Calculated properties

- monoclinic GaCaO2Br in C2/m, no. 12: r²SCAN volume 17.0 Å³ per atom
- Ca2MgPt2Al3 in Cm: r²SCAN volume 20.6 Å³ per atom
- triclinic C15H17ClCuN2O2 in P-1, no. 2: r²SCAN+rVV10 volume 9.2 Å³ per atom
- NbNiPt14 in P4/mmm: r²SCAN volume 15.2 Å³ per atom